Computed values

With r2SCAN, we obtain for Al1 C1 V3 (Pm-3m) an elastic shear modulus of 106.9 GPa and an E of 267 GPa.